Computed values

HSE06 on r2SCAN geometries run on a-InGaZnO4 cooled at a rate of 270 × 10¹² K/s, O atom (neighbours Ga at 1.87 Å (which has 4 O), In at 2.08 Å (5 O), In at 2.17 Å (4 O), Zn at 2.37 Å (6 O); 3.44 Å from the defect) at an O vacancy (charge +1; the missing O was bonded to 2 In, 1 Ga and 1 Zn; nearest metals In at 1.9 Å, Zn at 2.3 Å, In at 2.8 Å, Ga at 3.3 Å and Ga at 3.4 Å) (remark: a learned potential made the glass; it may ionize in a larger cell; this form is never the stable one in HSE06) finished: net s spin on the atom (in its PAW sphere) = 0.010 electrons, net p spin on the atom (in its PAW sphere) = 0.055 electrons
GGA-PBEsol run on isolated Ni adatom on Cu(111) (remark: the same calculation in r2SCAN+rVV10 missed its lab check on barriers) finished: hopping diffusion barrier in the easiest direction = 0.050 eV
optB88-vdW//r2SCAN+rVV10 run on amorphous SiO2 with 4.1×10¹⁴ OH/cm², reaction SiMe2(nBu)(NMe2) → SiC8H21N(H)* (in which the surface's O-H bond parts, with what it took from the surface in brackets; SiMe2(nBu)(NMe2) = butyl(dimethylamino)dimethylsilane), supercell area of 1.45 nm² (remark: r2SCAN+rVV10 missed its lab check on barriers; one patch of a glass that a learned potential made; the saddle may be that of another motion; the slab has a lower form) finished: activation barrier (from the adsorbed state) = 0.37 eV, transition-state energy (relative to the separated reactants) = -1.11 eV
r2SCAN+rVV10//rev-vdW-DF2 run on CHCHC on CN-precovered Rh(111) (2.0 CN/nm²), A = 1.01 nm² (remark: the same calculation in rev-vdW-DF2 missed its lab check on clean surfaces; the slab's lower magnetic state isn't used) finished: formation energy (against CH4(g) and H2(g)) = 3.34 eV, change in adsorption energy from the clean surface (positive if weaker) = 0.01 eV